{"compound": "TaWMoSi6", "space_group": "I4mm", "system": "neutral tantalum-on-tungsten antisite defect (Ta_{W}), 36-atom host supercell, chemical potentials taken from the elemental phases", "method": "r²SCAN", "formation energy [eV]": -0.19}
{"compound": "Ruddlesden–Popper Sr4Ti3O10", "system": "gallium incorporated on the titanium sublattice (Ga_{Ti}) (site 2 of 2), 16.7% Ga doping", "method": "PBEsol0", "remark": "doubtful: the k-mesh, or the interpolation on it, may be too coarse", "net spin magnetization integrated over the cell [μ_B]": 0.500}
{"compound": "Co4Pd3Ni3", "space_group": "P3m1", "method": "LDA", "remark": "doubtful", "average DOS within approximately ±0.4 eV of the Fermi level [states/eV per atom]": 1.880, "spin polarization near EF [%]": -0.28, "maximum local spin moment [μ_B]": 1.794}
{"compound": "ordered Sn0.5Ge0.5S0.25Se1.75", "space_group": "P1", "method": "rVV10", "average DOS within approximately ±0.4 eV of the Fermi level [states/eV per atom]": 0.379}
{"compound": "lead zirconate(110) slab", "space_group": "P21/c", "system": "film thickness 8.7 Å", "method": "r2SCAN+rVV10", "theoretical E_gap [eV]": 2.45}
{"compound": "La6Sn2NO", "space_group": "Fm-3m", "system": "aluminum incorporated on the tin sublattice (Al_{Sn}), substitution level 1/8", "method": "vdW-DF", "remark": "doubtful: it includes the strain energy of another functional's geometry", "substitution energy E_sub [eV]": 0.86}
{"compound": "ε-FeSi-type nickel monosilicide", "system": "lead incorporated on the nickel sublattice (Pb_{Ni}), 25% Pb doping", "method": "PBEsol+DMFT", "maximum dynamically screened moment of a d shell in the paramagnetic state [μ_B]": 0.042, "largest unscreened (instantaneous) d-shell local moment [μ_B]": 0.968}
{"compound": "C15 HfCo2", "space_group": "Fd-3m", "system": "iron incorporated on the cobalt sublattice (Fe_{Co}), substitution level 1/16", "method": "r²SCAN", "average DOS within approximately ±0.4 eV of the Fermi level [states/eV per atom]": 0.752, "spin polarization near EF [%]": -27.94, "net spin magnetization integrated over the cell [μ_B]": 17.29, "maximum local spin moment [μ_B]": 2.450}
{"compound": "MoPt3Cu2", "space_group": "P4/mmm", "method": "r²SCAN", "formation energy from the elements [eV atom⁻¹]": -0.25}
{"compound": "Rb2HOCl(010) slab", "space_group": "P21/m", "system": "film thickness 8.8 Å", "method": "HSE12s", "theoretical min. direct gap [eV]": 4.880}
{"compound": "K2Cu3Ge5O14", "space_group": "P-1", "system": "neutral missing oxygen atom (v_{O}) (site 6 of 7), 48-site supercell", "method": "r2SCAN+D3(BJ)", "net spin magnetization integrated over the cell [μ_B]": 6, "maximum local spin moment [μ_B]": 0.692}
{"compound": "Al4NP3", "space_group": "R3m", "system": "As substituting for P (site 3 of 3), 1 in 12", "method": "r2SCAN-L", "theoretical widest gap in the density of states around EF [eV]": 0.559, "theoretical energy gap between occupied and unoccupied states [eV]": 0.559}
{"compound": "Li2NbVSe4(11-20) slab", "space_group": "P-6m2", "system": "film thickness 8.6 Å", "method": "HSE06", "remark": "doubtful", "electron affinity (EA) [eV]": 4.19}
{"compound": "Ag2TeCl6", "space_group": "R-3", "system": "sheet, 2 layers", "method": "rev-vdW-DF2", "average nearest-neighbour interatomic distance [Å]": 2.545, "height difference Δz between the highest and lowest atoms [Å]": 8.862, "average spacing between adjacent layers [Å]": 5.571}
{"compound": "zircon-type ScVO4", "space_group": "I41/amd", "system": "(110) surface, 4.8 Å film", "method": "PBEsol", "surface energy per unit area [J/m²]": 0.75}
{"compound": "RbMgBO3", "space_group": "P213", "method": "PBEsol", "onset of the high-absorption region (α ≥ 10/μm) [eV]": 6.160, "optical reflectivity at a wavelength of 589 nm [%]": 6.473, "RI at 589 nm": 1.683, "589 nm extinction coefficient": 0.000, "RI at 193 nm": 2.025, "193 nm extinction coefficient": 0.195}